DFT results

beta-Si3N4 (space group P6_3/m, hexagonal), Mg_Si-H_i pair, M_tot = 1 μ_B at q = 0, M_tot = 0 μ_B at q = -1, metastable state at q = 0 by DD-r2SCAN (remark: from an extrapolated curve; such barriers missed their lab check, and real ones can be far lower) → E_b,p (classical, CC diagram, q = -1 before capture) 0.04 eV, Marcus barrier height for hole trapping at the defect with charge -1 0.01 eV
ZrSi2 (space group Cmcm), dissolved Nb, rich limits set by the pure elements or spontaneous vacancies, ignoring other compounds by DFT-r2SCAN (remark: not checked against measurements) → Q_int (equilibrium, Zr-rich, from the most stable site) 3.81 eV, Q_int (equilibrium, Si-rich, from the most stable site) 5.34 eV
amorphous In-Ga-Zn oxide (In:Ga:Zn = 2:3:1), O atom (bonded to 2 In, 1 Ga and 1 Zn; 3.52 Å from the defect) at interstitial H (charge -1; as a hydroxyl; nearest metals Ga at 2.4 Å, Ga at 2.5 Å, In at 2.6 Å, Ga at 2.8 Å and In at 3.2 Å) by DFT-r2SCAN (remark: not checked against measurements; a learned potential made the glass; the structure isn't a minimum in HSE06; metals trap two of the electrons, and in HSE06 such forms are almost never as stable as charge +1; without the cell's charged background, about 0.2 eV higher per unit of positive charge; with the core hole its sign may differ) → O 1s binding energy shift in the initial-state approximation, relative to the O mean in the pristine film 0.43 eV, initial-state ΔBE(O 1s) vs. the same atom without the defect 0.19 eV
amorphous In-Zn-O with In:Zn = 5:1, O atom (bonded to 2 In and 2 Zn; to 1 In and 2 Zn without the defect; 2.65 Å from the defect) at interstitial H (charge -1; as H on metal; nearest metals Zn at 1.7 Å, In at 1.9 Å, In at 2.3 Å, In at 3.1 Å and In at 3.4 Å) by LAK on r2SCAN geometries (remark: such values missed their lab check; a learned potential made the glass; usually not the lowest form at this charge) → oxygen-17 quadrupolar coupling C_Q 3.51 MHz
Ru (space group P6_3/mmc, hexagonal), interstitial N paired with Mo substituting for Ru, cell with 96 lattice sites, defect–defect distance 3.63 Å, 2 bridging host atoms, N 6-fold coordinated to Ru by DFT-r2SCAN → shortest nitrogen-ruthenium distance 1.99 Å
the aqueous cleavage of the Hf-N bond of HfF3-NH2 (a cluster model of the oxidised surface of a nitride of Hf) by OH⁻, 3 further explicit waters, etchant at 1 mol/L, hydrolysis by r2SCAN-D4/SMD//B3LYP-D4 (remark: this method missed its lab check; the metal has fewer neighbors than in many solids, so may react far more easily than its film; the metal may hold too few waters; ωB97M-V's barriers on metals are below measured ones) → activation free energy at 25 °C (largest rise from the reactants or any earlier minimum) 47.4 kJ mol⁻¹, base-10 logarithm of the per-bond Eyring rate in s⁻¹ at 25 °C and an etchant concentration of 1 mol L⁻¹ 4.5
amorphous In-Ga-O with In:Ga = 2:1, In atom (bonded to 6 O; 3.81 Å from the defect) at interstitial H (charge -1; as H on metal; nearest metals In at 1.8 Å, In at 2.0 Å, Ga at 2.4 Å, Ga at 3.3 Å and Ga at 3.6 Å) by DFT-r2SCAN (remark: such values missed their lab check, which had only other elements; a learned potential made the glass; usually not the lowest form at this charge) → ¹¹⁵In quadrupolar coupling constant C_Q 189 MHz, electric-field-gradient (EFG) asymmetry η 0.64
TaN (space group P-62m, hexagonal), point defect Be_N by DFT-r2SCAN (remark: not checked against measurements; may not be converged with the cell's size) → heat of solution of beryllium (references: bulk Be, N2) 5.27 eV
diffusion of the pair of substitutional Cl and a vacancy on Ni sites along the Σ5 (310)[001] symmetric tilt grain boundary in CsCl-type NiAl by RPBE (remark: not checked against measurements) → ΔE_seg (reference: same defect in bulk NiAl, negative = segregation favored) -1.95 eV
reaction Mo(CH2CHCH2)Cp(CO)2* → Mo(CH2CHCH2)Cp(CO)* + CO* on Mo(110) precovered with 11.4 O per nm², cell cross-section 1.75 nm^2 by optB88-vdW//rev-vdW-DF2 (remark: the same calculation in rev-vdW-DF2 missed its lab check on clean surfaces' barriers; the layer rearranges into a higher form than its reference, and a lower one may exist; the layer has a lower arrangement that the search missed; only an estimate, as no saddle converged) → energy barrier for the surface reaction from the adsorbed initial state 1.21 eV
amorphous Al2O3 with 7.2 OH per nm², O atom (bonded to P, and to Al of the surface) of intact adsorbed BuPO3H2, coverage 0.45 per nm² by r2SCAN+rVV10 (remark: one small patch, and a learned potential made the glass; the surface is metastable, as it has a lower form) → O-P bond distance 1.51 Å, adsorbate–surface O–Al bond length 1.85 Å, vertical distance above the highest heavy atom of the adsorbate-free surface 0.0 Å
Sr:HfO2 in the antipolar Pbca phase with 6.25% cation-site substitution and compensating vacancies on 3.12% of the O sublattice, dopants filling adjacent polar-phase (001) cation planes in turn, variable-cell relaxation to zero stress, Hf30Sr2O62 supercell by HSE06 on r2SCAN+rVV10 geometries (remark: not checked against measurements) → total energy difference with respect to the polar Pca2_1 polymorph -5.8 meV per formula unit
SiCl4 adsorbed on the Si-terminated Mo3Si(110) surface pre-covered by 17.7 Mo nm⁻², cell cross-section 1.35 nm^2 by rev-vdW-DF2 (remark: an adsorbed state may be short-lived; it may split as it lands) → shortest Cl-Mo distance (adsorbate Cl, surface Mo) 2.56 Å, maximum Cl–Si bond distance in the adsorbate 2.12 Å
β-Ga2O3 (space group C2/m), Mn on Ga's site, octahedral Ga site, neutral, 4 unpaired electrons, 1e20 defects/cm³ by PBEsol (partly with r2SCAN force constants) + T-matrix and Boltzmann transport (remark: the same calculation in r2SCAN missed its lab check; leaves out scattering by the defect's spin or reorientation) → average inverse relaxation time for phonon-defect scattering at 1.5 THz 1.5 ns⁻¹, average inverse relaxation time for phonon-defect scattering at 2 THz 5.4 ns⁻¹, average inverse relaxation time for phonon-defect scattering at 3 THz 12 ns⁻¹, average inverse relaxation time for phonon-defect scattering at 4 THz 18 ns⁻¹, average inverse relaxation time for phonon-defect scattering at 6 THz 22 ns⁻¹
ordered AlSb0.5As0.5 (space group P-4m2, tetragonal), point defect Ti_i, alloy with ordered site occupancies by DFT-HSE06 (remark: a lower state may be missing; this method missed its lab check on levels) → FWHM at 300 K of the luminescence from electron capture by a centre of charge +2 0.20 eV
hydroxylated monoclinic HfO2(-111), with 2.3 terminal OH and 2.3 bridging OH per nm², O atom (in H3OSi; bonded to H and Si, and to Hf of the surface) of the adsorbed product of the step O-SiH2(NHtBu)* + H2O → O-SiH2(OH)* + tBuNH2 (earlier: SiH2(NHtBu)2 binds at O-H and loses NHtBu as tBuNH2), coverage 0.76 per nm² by r2SCAN+rVV10 (remark: the product may have lower forms) → O-H bond distance 0.96 Å, O-Si bond distance 1.76 Å, adsorbate–surface O–Hf bond length 2.24 Å, vertical distance above the highest heavy atom of the adsorbate-free surface 0.4 Å
a 6-atom Mo cluster on bare GaN(10-10), lowest form found, unreacted with the surface by DFT-PBEsol (remark: the same calculation in r2SCAN+rVV10 missed its lab check; the intact adatom is only metastable; a larger cell may hold a lower, longer shape; the program warned about an electronic state; the flat form isn't level) → average adatom–adatom binding energy per atom of the cluster, isolated-adatom reference (positive = attractive) 1.80 eV, energy cost of splitting off one atom as an isolated adatom 2.53 eV
gas-phase oxidative addition Rh(acac)(cod) + N2H4 → Rh(acac)(NH2)2(cod), acac: acetylacetonate, cod: 1,5-cyclooctadiene by ωB97M-V//ωB97X-D3(BJ) (remark: spin-contaminated) → ratio of the Eckart tunneling-corrected to the uncorrected rate constant for the highest TS at 100 °C 1.3, ratio of the Eckart tunneling-corrected to the uncorrected rate constant for the highest TS at 200 °C 1.2, ratio of the Eckart tunneling-corrected to the uncorrected rate constant for the highest TS at 300 °C 1.1, ratio of the Eckart tunneling-corrected to the uncorrected rate constant for the highest TS at 400 °C 1.1
the product complex of the gas-phase ligand exchange TaF5 + SiCl(CH3)3 → TaClF4 + SiF(CH3)3, singlet by ωB97X-D3(BJ) → entropy relative to the separated reactants at 298 K and 1 bar -151.2 J/(mol K), Hirshfeld fragment charge (first reactant) -0.13 e
zinc-blende GaP (space group F-43m), interstitial Ge, in the lowest form on its migration path by DFT-PBEsol (remark: a rival form or path lies close; not checked against measurements) → Ω_rel at q = 0 24.7 Å³
a parallel bilayer of WSi2N4 sliding from AbBcBbA BcCaCcB to AbBcBbA CaAbAaC stacking, under a vertical pressure of 1 GPa, sites lettered from the bottom, anions in capitals by optB86b-vdW (remark: not checked against measurements) → unit-cell parameter frozen at the single-layer value 2.908 Å, electrostatic potential step change (top − bottom, in vacuum) -349.5 mV, 2D switchable OOP polarization (half the absolute change in dipole moment per area) 1.547 pC/m, maximum interfacial shear stress between the sliding layers 630 MPa, monolayer (1L) 2D stiffness C11 559.0 N/m, monolayer (1L) 2D stiffness C12 156.9 N/m
hydroxylated (101) face of α-cristobalite SiO2 with 4.9 OH nm⁻² present as single silanols, band of the O-H stretch of weakly hydrogen-bonded OH bonded to Si (2 modes per cell) at the reacting site after the step Ta-O-H* + HfCl4 → Ta-O-HfCl3* + HCl (earlier: TaCl5 binds at O-H and loses Cl as HCl, then H2O replaces the grafted group's Cl with OH, releasing HCl (four times)), supercell cross-section 1.6 nm² by rev-vdW-DF2 (remark: not checked against measurements; the product may have lower forms) → IR band intensity per simulation cell (electric field along the surface normal) 93 km/mol
missing O atom near the interface of amorphous ZrO2 with amorphous Al2O3, 1.9 Å from interface 1 in a-Al2O3, coordinated by 3 Al by DFT-HSE06 (remark: one site in one model) → M_tot (spin) for charge state +2 0.00 μ_B, shortest Al–Al internuclear distance across the vacancy with defect charge q = +2 3.27 Å
SiHCl2 adsorbed on the I-precovered (5.6 nm⁻²), Si-terminated (112) surface of tetragonal MoSi2, cell cross-section 1.24 nm^2 by r2SCAN+rVV10//rev-vdW-DF2 (remark: the same calculation in rev-vdW-DF2 missed its lab check on clean surfaces; the surface itself rearranges; the layer rearranges into a higher form than its reference, and a lower one may exist; an adsorbed state may be short-lived; the search may have missed a lower arrangement of the layer) → ΔE_ads relative to the clean surface (positive = weaker adsorption) 1.08 eV